the RPA on formation and cohesion (on r²SCAN's orbitals) gives Ti2BN (#194) a cohesive energy by the RPA of 6.20 eV per atom.